Simulation summary

gas-phase reaction Al(CH3CH(CH3)O)(N(CH3)2)2 → AlH(CH3CH(CH3)O)(N(CH3)2) + CH3NCH2 by ωB97M-V//PBE0-D3(BJ) (remark: this method missed its lab check on main-group barriers) → activation enthalpy at 298 K (one step) 178.7 kJ/mol
gas-phase reaction AlBr3 + HF → AlFBr2 + HBr by r²SCAN-D4//PBE0-D3(BJ) (remark: not checked against measurements; the saddle lies below the separated products; the reactants first form a complex; the barrier from the reactants' complex may be much higher) → one-step barrier height in enthalpy at 298 K with respect to the free reactants -51.6 kJ/mol
the gas-phase oxygen transfer RhCl(PF3) + N2O → RhOCl(PF3) + N2 by CCSD(T)//ωB97X-D3(BJ) (remark: the same calculation in ωB97M-V missed its lab check on activation energies; its basis overbinds saddles with such heavy atoms, so the barrier is probably too low) → enthalpy of activation at 298 K (triplet pathway, from separated reactants) 89.4 kJ/mol
gas-phase oxidative addition Rh(C2H4)(acac) + Si2H6 → Rh(C2H4)(SiH3)2(acac), acac: acetylacetonate by ωB97M-V//ωB97X-D3(BJ) (remark: this method missed its lab check on activation energies) → 298 K activation enthalpy for the singlet channel measured from the separated-reactant asymptote -95.2 kJ/mol
gas-phase reaction HfCl4 + NH3 → HfCl3(NH2) + HCl by ωB97M(2)//PBE0-D3(BJ) (remark: not checked against measurements; the saddle lies below the separated products; the barrier from the reactants' complex may be much higher) → one-step barrier height in enthalpy at 298 K with respect to the free reactants 72.2 kJ/mol
gas-phase reaction SiMe3Cl + HF → SiMe3F + HCl by PBE0-D3(BJ) (remark: not checked against measurements; the barrier from the reactants' complex may be much higher) → one-step barrier height in enthalpy at 298 K with respect to the free reactants 105.5 kJ/mol, entropy of activation at 298 K and 1 bar (elementary step, from separated reactants) -134 J/(mol K)
gas-phase reaction TiCp(NMe2)3 + HF → TiCpF(NMe2)2 + HNMe2 by ωB97M(2)//PBE0-D3(BJ) (remark: not checked against measurements; the reactants first form a complex; the barrier from the reactants' complex may be much higher) → one-step barrier height in enthalpy at 298 K with respect to the free reactants -33.9 kJ/mol
gas-phase reaction AsH2(OiPr) → AsH + iPrOH by ωB97M(2)//PBE0-D3(BJ) (remark: not checked against measurements; the products need a change of spin) → enthalpy of activation at 298 K (one step) 207.6 kJ/mol
protonolysis reaction AlF3(g) + HI(g) → AlF2I(g) + HF(g) by ωB97M-V//ωB97X-D3(BJ) (remark: this method missed its lab check on activation energies; the saddle lies below the separated products) → 298 K activation enthalpy for the singlet channel measured from the separated-reactant asymptote -5.2 kJ/mol
the gas-phase reaction V(OiPr)4 + NH3 → V(NH2)(OiPr)3 + iPrOH by r²SCAN-D4//PBE0-D3(BJ) (remark: not checked against measurements; the barrier from the reactants' complex may be much higher) → one-step barrier height in enthalpy at 298 K with respect to the free reactants 56.9 kJ/mol
addition MoO2Br2(g) + CH4(g) → Mo(CH3O)(OH)Br2(g) by ωB97M-V//ωB97X-D3(BJ) (remark: not checked against measurements) → 298 K activation enthalpy for the singlet channel measured from the separated-reactant asymptote 339.9 kJ/mol
gas-phase reaction BiH2(NEt2) → BiH2(NHEt) + C2H4 by CCSD(T)//PBE0-D3(BJ) (remark: not checked against measurements) → enthalpy of activation at 298 K (one step) 239.6 kJ/mol
gas-phase reaction Al(OtBu)3 + H2S → Al(OtBu)2(SH) + tBuOH by PBE0-D3(BJ) (remark: not checked against measurements; the saddle lies below the separated products; the reactants first form a complex; the barrier from the reactants' complex may be much higher) → one-step barrier height in enthalpy at 298 K with respect to the free reactants -39.9 kJ/mol, entropy of activation at 298 K and 1 bar (elementary step, from separated reactants) -154 J/(mol K)
the gas-phase reaction C6H5NH2 + cyclo[OSiH2OSiH2OSiH2] → C6H5NHSiH2OSiH2OSiH2OH, second reactant: a molecular model of a siloxane ring of three Si; surface modeled: silica by r²SCAN-D4//ωB97X-D3(BJ) (remark: not checked against measurements) → 298 K activation enthalpy for the singlet channel measured from the separated-reactant asymptote 112.1 kJ/mol
protonolysis reaction ZrCl4(g) + H2O2(g) → Zr(OOH)Cl3(g) + HCl(g) by CCSD(T)//ωB97X-D3(BJ) (remark: the same calculation in ωB97M-V missed its lab check on activation energies; the saddle lies below the separated products; its basis overbinds saddles with such heavy atoms, so the barrier is probably too low) → 298 K activation enthalpy for the singlet channel measured from the separated-reactant asymptote -8.1 kJ/mol
the gas-phase ligand exchange MoCl4 + SiH(CH3)3 → MoHCl3 + SiCl(CH3)3 by PW6B95-D3(BJ)//ωB97X-D3(BJ) (remark: not checked against measurements) → enthalpy of activation at 298 K (triplet pathway, from separated reactants) 63.2 kJ/mol
gas-phase reaction B(OEt)3 + H2O → B(OH)(OEt)2 + EtOH by r²SCAN-D4//PBE0-D3(BJ) (remark: not checked against measurements; the barrier from the reactants' complex may be much higher) → one-step barrier height in enthalpy at 298 K with respect to the free reactants 81.5 kJ/mol
the gas-phase protolysis Ru(EtCp)(dmpd) + HCl → Ru(dmpd)Cl + EtCpH, EtCpH: 1-ethylcyclopentadiene, dmpd: 2,4-dimethylpentadienyl by ωB97M-V//ωB97X-D3(BJ) (remark: this method missed its lab check on activation energies; the saddle lies below the separated products) → 298 K activation enthalpy for the singlet channel measured from the separated-reactant asymptote 114.9 kJ/mol
gas-phase silylation Pt(CH3)3Cp + Si2H6 → Pt(SiH3)(CH3)2Cp + SiH3CH3 by PBE0-D3(BJ)//ωB97X-D3(BJ) (remark: not checked against measurements; part of the path wasn't followed, so the barrier may be higher) → 298 K activation enthalpy for the singlet channel measured from the separated-reactant asymptote 125.8 kJ/mol
gas-phase reaction As(NMe2)3 + HF → AsF(NMe2)2 + HNMe2 by r²SCAN-D4//PBE0-D3(BJ) (remark: not checked against measurements; the reactants first form a complex; the barrier from the reactants' complex may be much higher) → one-step barrier height in enthalpy at 298 K with respect to the free reactants -13.5 kJ/mol
GeCl4 + Zn(C2H5)2 → GeCl3CH2CH3 + Zn(C2H5)Cl (gas-phase ligand exchange) by PBE0-D3(BJ)//ωB97X-D3(BJ) (remark: not checked against measurements) → 298 K activation enthalpy for the singlet channel measured from the separated-reactant asymptote 56.0 kJ/mol
the gas-phase protolysis MoOCl4 + HI → MoOCl3I + HCl by CCSD(T)//ωB97X-D3(BJ) (remark: the same calculation in ωB97M-V missed its lab check on activation energies; its basis overbinds saddles with such heavy atoms, so the barrier is probably too low) → 298 K activation enthalpy for the singlet channel measured from the separated-reactant asymptote 42.2 kJ/mol
gas-phase reaction CoCp(CO) + C6H5OH → CoH(OC6H5)Cp(CO), second reactant: a molecular model of a phenolic hydroxyl; surface modeled: an oxidised carbon mask, or a resist by PW6B95-D3(BJ)//ωB97X-D3(BJ) (remark: not checked against measurements) → enthalpy of activation at 298 K (triplet pathway, from separated reactants) 123.0 kJ/mol
gas-phase reaction RhHI2 → RhI + HI by r²SCAN-D4//PBE0-D3(BJ) (remark: not checked against measurements; the saddle lies below the separated products; a ground state's spin is unsure; the program warned about an electronic state; the products need a change of spin) → enthalpy of activation at 298 K (one step) 138.7 kJ/mol